The etch step (*O)3Si(OH) + HF(g) + NH3(g) → (*O)2SiF(OH) + *OH + NH3(g) (HF breaking the Si-O back bond, with NH3 as the proton's relay) on α-quartz SiO2(10-10) with 7.6 vicinal silanols per nm² (supercell cross-section 1.31 nm²) was studied in HSE06-D3(BJ)//r²SCAN+rVV10 with a CCSD(T) cluster correction (remark: r2SCAN+rVV10 missed its lab check on barriers), where its barrier height ΔE‡ above the adsorbed pre-reaction complex equals 1.52 eV, its TS energy relative to isolated reactants equals 0.39 eV and its backward activation energy E_a,b (adsorbed products as reference) equals 0.32 eV.